Simulation summary

Q: What does HISS give for Ga$_{7}$P$_{3}$As$_{2}$Sb$_{2}$ (R3m)?
A: The calculated smallest direct gap is 0.686 eV and the hole mass (harmonic mean over directions) is 0.217 m_e.